Calculated properties

MgZn2HgSeTe3 (#6) by MACE-MPA-0 (machine-learned potential) -> VRH shear modulus G 16.78 GPa, aggregate Young's modulus Y (VRH) 44.27 GPa, Γ-point frequency of the computational cell's topmost phonon branch 249.4 cm-1, ΔH_mix relative to MgZn3SeTe3 (Pmm2) and MgHg3SeTe3 (Pmm2) 4.881 meV atom⁻¹, VRH Poisson's ratio 0.319, longitudinal sound speed in the polycrystalline material 3.395 km s⁻¹